Computed values

Compound, Space group, System, Method, Remark, Result
"In-Ga-Zn oxide (amorphous, 3:1:2 metal atomic ratio)", -, "O atom (bonded to 1 In, 2 Ga and 1 Zn at 1.85 to 2.36 Å), defect-free quenched configuration #6", HSE06 on r2SCAN geometries, such values missed their lab check; a learned potential made the glass, ¹⁷O QCC (C_Q) -2.87 MHz
"SiF3-OSi(NH2)3 + OH⁻ reaction in water (Si–O cleavage, silicon oxynitride cluster model)", -, "explicit solvation by 3 further H2O, 1 mol dm⁻³ etchant, by an associative mechanism", ωB97M-V/SMD//B3LYP-D4, this method missed its lab check, "Gibbs energy change ΔG for forming the prereaction complex from the separated reactants at 25 °C 34.8 kJ/mol; ΔG for forming the first intermediate, an adduct, from the separate reactants at 25 °C 18.2 kJ/mol; free energy of intermediate 2 (an adduct) with respect to the isolated reactants at 25 °C -69.8 kJ/mol; relative Gibbs energy of intermediate 3 (adduct, 25 °C, separated reactants = 0) -34.7 kJ/mol; G(INT4, adduct) − G(separated reactants) at 25 °C -46.9 kJ/mol; Gibbs free energy of the fifth transition state (Si–O bond cleavage) relative to the separated reactants at 25 °C -15.5 kJ/mol"
α-PbO2-type TiO2 supercell (8 formula units) containing 2 B on the Ti sublattice and 1 oxygen vacancy, -, "lowest-energy configuration found, zero stress", LDA, the same calculation in r2SCAN+rVV10 missed its lab check; the rutile cell is probably only metastable; the α-PbO2-type cell is probably only metastable; the α-PbO2-type cell is partly reconstructed; these methods wrongly put other TiO2 phases below rutile; the α-PbO2-type cell's phonons weren't tested, energy with the rutile phase taken as zero -79.5 meV per formula unit
otherwise hydrogen-terminated Si(001) 2x1 surface, -, "reaction SiH3Cl(g) → SiH2Cl* + H* (dissociative adsorption; SiH2Cl goes to the Ge atom and H to the Si atom) at the two atoms of one dimer (bare Si and bare Ge), surface cell area 2.36 nm²", transition-state theory on HSE06-D3(BJ)//r2SCAN+rVV10, r2SCAN+rVV10 missed its lab check on barriers, "decadic logarithm of the rate per available site in 1/s, from the gas phase over the barrier, at 1 Torr and 400 °C 4.1; decadic logarithm of the rate per available site in 1/s, from the gas phase over the barrier, at 1 Torr and 600 °C 3.6; decadic logarithm of the rate per available site in 1/s, from the gas phase over the barrier, at 1 Torr and 800 °C 3.3; decadic logarithm of the rate per available site in 1/s, from the gas phase over the barrier, at 1 Torr and 1000 °C 3.2; log10 of the rate coefficient in s⁻¹ for crossing the barrier out of the adsorbed state at 400 °C 10.9; log10 of the rate coefficient in s⁻¹ for crossing the barrier out of the adsorbed state at 600 °C 11.2"
hexagonal SiC (silicon carbide), "P63mc, No. 186", 4H phase, r2SCAN, -, Bader charge of Si (on the site beside 4 C) 2.76 e; Bader charge of C (on the site beside 4 Si) -2.76 e
MoO(NH3)Cl* decomposition to MoO(NH3)* + Cl* over Mo/N-terminated β-Mo2N(001), -, -, harmonic transition-state theory on rev-vdW-DF2, this method missed its lab check on barriers, decadic logarithm of the forward rate coefficient in s⁻¹ at 200 °C 5.8; decadic logarithm of the forward rate coefficient in s⁻¹ at 300 °C 7.1; decadic logarithm of the forward rate coefficient in s⁻¹ at 400 °C 8.0; log10 of the backward rate constant in site⁻¹ s⁻¹ at 300 °C and unit coverages 11.4
methyl-functionalized amorphous SiO2 (model of SiOCH) with 2.8 Si-CH3/nm² and 1.4 OH/nm², -, "bis(2,4-dimethylpentadienyl)ruthenium adsorbed on a full inhibitor layer of (dimethylamino)trimethylsilane (bound by SiMe3(NMe2) + H* → SiC3H9* + C2H7N; 0.7 per nm²), 1.45 nm² surface unit cell", rev-vdW-DF2//r2SCAN+rVV10, not checked against measurements; one patch of a glass that a learned potential made; the slab may have a lower form, "adsorption energy for molecular (undissociated) adsorption, negative if favourable -0.62 eV"
surface reaction RhCl(CO)2_ads → Rh(CO)2_ads + Cl_ads on Rh(111) with 9.9 × 10¹⁴ cm⁻² of preadsorbed O, -, 1.01 nm² surface supercell, RPBE//rev-vdW-DF2, "this method puts whole depositions too far uphill; the layer rearranges into a higher form than its reference, and a lower one may exist; the search may have missed a lower arrangement of the layer", ΔE of reaction with adsorbates at infinite separation 0.42 eV
"O-adsorbed Al(111) (θ = 1.2 O/nm², initially adsorbate-free surface)", -, surface unit cell of 0.83 nm², r2SCAN+rVV10, -, number of broken back bonds per cell 0.0
Al on Ti's site in a stack of amorphous Al2O3 between TiN(001) electrodes, -, "in the electrode's outer plane at interface 1, at a site bonded to 5 N + 1 O, 8.6×10¹³ per cm²", PBEsol, one site in one model, Bader charge on Al 2.48 e
monoclinic HfO2, P21/c, "Si on Hf's site next to interstitial H, in its lowest form at each charge", HSE06, not checked against measurements, "lowest principal elastic dipole moment at charge +1 and E_F = E_v (positive sign: defect expands the lattice) -2.8 eV; middle eigenvalue of the elastic dipole tensor, charge state +1, E_F at the valence band maximum (positive for lattice expansion) 7.0 eV; maximum eigenvalue of the elastic dipole tensor P_ij for q = +1 and E_F = E_VBM (positive = expansive) 13.2 eV"
cubic CoSi2 (cobalt disilicide), "Fm-3m, No. 225", "freestanding 1.84-nm-thick (111)-oriented thin film, atomic layers: 18, termination: Si on Co (both surfaces), as-cut outer layer spacing: 0.77 Å, adsorbate: O (ordered, top surface), coverage: 8.2 atoms/nm², temperature: 300 K, current direction: [10-1]", PBEsol on rescaled r2SCAN geometries, not checked against measurements, Sharvin conductance per unit width with E_F shifted by -0.2 eV 17.9 G₀/nm; Sharvin conductance per unit width with E_F shifted by -0.1 eV 16.9 G₀/nm; Sharvin conductance per unit width with E_F shifted by +0.1 eV 16.3 G₀/nm; Sharvin conductance per unit width with E_F shifted by +0.2 eV 15.0 G₀/nm
the gas-phase reaction Ru(C2H4)(CO)4 → Ru(C2H4)(CO)3 + CO, -, -, ωB97M(2)//PBE0-D3(BJ), this method missed its lab check, DH_298 (bond dissociation enthalpy) 150.7 kJ/mol
w-ZnO:Ca with Ca at 8.33% of cation sites, -, "zero stress, single Zn44Ca4O48 SQS, homogeneous polarization switching via the nonpolar h-BN-like phase", HSE06 on r2SCAN+rVV10 geometries, not checked against measurements, "energy barrier to polarisation reversal, ΔE_b 115.6 meV per formula unit"
gas-phase reaction CH3CH2C(O)CHCHCCH → CH2C(O)CHCHCCH + CH3, -, -, a collision-limit estimate on PBE0-D3(BJ) with Lindemann falloff, not checked against measurements, log10 of the upper-bound first-order rate constant (s⁻¹) at 300 °C under 100 Pa of N2 -12.2
Sb2 cluster on Cu(111), -, most stable isomer not lying flat on the surface, r2SCAN+rVV10, -, "shortest Sb-Sb bond length in the cluster 2.56 Å; distance to the nearest surface Cu atom 2.56 Å; Σq_Bader over the cluster atoms 0.00 e; sum of the Hirshfeld spin moments of the cluster atoms 0.6 μB; adhesion energy of the cluster to the support, without cluster relaxation energy (positive = attractive) 1.80 eV"
cleavage of the Si–Ge bond by aqueous H2F3⁻ in the SiH2(GeH3)-GeH3 cluster model of SiGe, -, "explicit solvation by 3 further H2O, 1 mol dm⁻³ etchant, by an associative mechanism", ωB97M-V/SMD//B3LYP-D4, this method missed its lab check; ωB97M-V's barriers for Ge and SiGe are far above those from measured etch rates, Gibbs free energy barrier at 25 °C (largest rise from the reactants or any preceding minimum) 89.0 kJ/mol; log10 of the pseudo-first-order Eyring rate constant per bond in s⁻¹ at 25 °C and 1 mol/L etchant -2.8; per-bond log_10(k_TST/L mol⁻¹ s⁻¹) at 25 °C in the dilute limit -2.8
diamond cubic silicon, -, "C interstitial (C_i), charge -1, spin 1/2, about Cs symmetry, nucleus: Si with 1 C at 1.81 Å and 3 Si at 2.32 to 2.44 Å, 2.71 Å from the atom with the most spin", r2SCAN on HSE06 geometries, the isotropic part lacks core polarization, isotropic part of the ²⁹Si hyperfine tensor -41.2 MHz; anisotropic part b of the silicon-29 hyperfine interaction (where A∥ = a + 2b) -1.18 MHz
"Ne–Au pair (neutral atoms, isolated)", -, "head-on approach along the lowest potential curve found, at the stated c.m. energy", scalar-relativistic ωB97M-V, not checked against measurements, distance of closest approach r_0 at E = 1 eV 2.086 Å; distance of closest approach r_0 at E = 3 eV 1.792 Å; distance of closest approach r_0 at E = 10 eV 1.499 Å; distance of closest approach r_0 at E = 30 eV 1.253 Å; distance of closest approach r_0 at E = 100 eV 0.985 Å; distance of closest approach r_0 at E = 300 eV 0.750 Å
the reaction SiH3SiH* → SiH3* + SiH* on Si-terminated TaSi2(10-12), -, -, optB88-vdW//rev-vdW-DF2, the same calculation in rev-vdW-DF2 missed its lab check, energy barrier for the surface reaction from the adsorbed initial state 0.39 eV
ruthenium (0001) substrate carrying an adsorbed layer of atomic fluorine, -, 1.02 nm² surface supercell, optB88-vdW//rev-vdW-DF2, -, "adlayer formation energy per adsorbate at 15.7/nm², with gas-phase F2 as the reference state -2.70 eV; adlayer formation energy per adsorbate at 19.6/nm², with gas-phase F2 as the reference state -2.22 eV"
otherwise clean 2×1-reconstructed Si(001) with the first atom's dimer partner replaced by one Ga atom, -, "reaction Cl* + H* → HCl(g) (recombinative desorption) at neighbouring atoms of two dimers in one row (Si-Cl and Si-H), surface cell area 2.36 nm²", transition-state theory on HSE06-D3(BJ)//r2SCAN+rVV10, r2SCAN+rVV10 missed its lab check on barriers; the products lie above the transition state, log10 of the rate constant in s⁻¹ at 400 °C -6.3; log10 of the rate constant in s⁻¹ at 600 °C -1.8; log10 of the rate constant in s⁻¹ at 800 °C 1.1; log10 of the rate constant in s⁻¹ at 1000 °C 3.1
surface reaction MoBr2* + H* ⟶ MoBr* + HBr* on the Mo(110) slab, -, -, rev-vdW-DF2, this method puts whole depositions too far uphill, ΔE of reaction with adsorbates at infinite separation 2.47 eV
Cl-for-O substitution in a monoclinic HfO2(010) stack with TiN(001) electrodes on both sides, -, "site in the monoclinic-phase HfO2 film with 3 Hf bonds, 10.3 Å from the electrode's outermost plane at interface 1, 9.4×10¹³ cm⁻²", LAK, one site in one model, "q at E_F of the electrode 1 e; electron transfer to the electrode from the defect (QTAIM/Bader), number of electrons 0.45; Bader charge on Cl -0.71 e"